GFN1-xTB (tight binding) predicts that monoclinic Zr₂Se₃S (space group Cm, No. 8) ((100) biaxial strain, ε = +1%) (remark: doubtful: it relaxed to a cell whose proportions differ from the given one's by over 8%) has a cell volume per atom of 24.1 Å3/atom.
EAM (force field) gives MoSi2-type Au₂Al (at 12 GPa) a cell volume per atom of 15.8 Å3/atom.